compound	space group	theory	result
orthorhombic Cu5NiZn6	Immm	r2SCAN meta-GGA	mean net atomic charge of Ni from Bader analysis -0.30 e; mean net atomic charge of Cu from Bader analysis -0.16 e; mean net atomic charge of Zn from Bader analysis 0.18 e
K2Dy4Cu4S9	C2/m	r2SCAN meta-GGA	mean net atomic charge of K from Bader analysis 0.83 e; mean net atomic charge of Dy from Bader analysis 1.93 e; mean net atomic charge of Cu from Bader analysis 0.45 e; mean net atomic charge of S from Bader analysis -1.24 e
tetragonal Rh2WZn	P4/mmm	r2SCAN meta-GGA	mean net atomic charge of W from Bader analysis 0.86 e; mean net atomic charge of Rh from Bader analysis -0.61 e; mean net atomic charge of Zn from Bader analysis 0.37 e
HfZr3Bi4	Pmmn	r²SCAN+rVV10	mean net atomic charge of Hf from Bader analysis 1.11 e; mean net atomic charge of Zr from Bader analysis 1.17 e; mean net atomic charge of Bi from Bader analysis -1.16 e
Mg2Ir3PdSn4	P-4m2	r2SCAN meta-GGA	mean net atomic charge of Mg from Bader analysis 1.59 e; mean net atomic charge of Ir from Bader analysis -1.56 e; mean net atomic charge of Pd from Bader analysis -0.49 e; mean net atomic charge of Sn from Bader analysis 0.50 e
Gd2Mn2O7	Fd-3m	r²SCAN+U	mean net atomic charge of Gd from Bader analysis 2.17 e; mean net atomic charge of Mn from Bader analysis 2.03 e; mean net atomic charge of O from Bader analysis -1.20 e
trigonal Br5Li4Tl	P3m1	r²SCAN+rVV10	mean net atomic charge of Li from Bader analysis 0.90 e; mean net atomic charge of Tl from Bader analysis 0.63 e; mean net atomic charge of Br from Bader analysis -0.84 e
monoclinic As4La3Sr	P2/c	r²SCAN+rVV10	mean net atomic charge of Sr from Bader analysis 1.42 e; mean net atomic charge of La from Bader analysis 1.67 e; mean net atomic charge of As from Bader analysis -1.61 e
orthorhombic Ag2HfRb2Te4	C222	r²SCAN+rVV10	mean net atomic charge of Rb from Bader analysis 0.81 e; mean net atomic charge of Ag from Bader analysis 0.03 e; mean net atomic charge of Hf from Bader analysis 1.72 e; mean net atomic charge of Te from Bader analysis -0.85 e
tetragonal B2MnV2	P4/mbm	r2SCAN meta-GGA	mean net atomic charge of V from Bader analysis 1.19 e; mean net atomic charge of Mn from Bader analysis -0.03 e; mean net atomic charge of B from Bader analysis -1.17 e
monoclinic CsNpRbS3	C2/c	r²SCAN+rVV10	mean net atomic charge of Cs from Bader analysis 0.83 e; mean net atomic charge of Rb from Bader analysis 0.80 e; mean net atomic charge of Np from Bader analysis 1.97 e; mean net atomic charge of S from Bader analysis -1.20 e
tetragonal MgSc5Zr4	P4/mmm	r2SCAN meta-GGA	mean net atomic charge of Sc from Bader analysis 1.02 e; mean net atomic charge of Mg from Bader analysis -0.54 e; mean net atomic charge of Zr from Bader analysis -1.14 e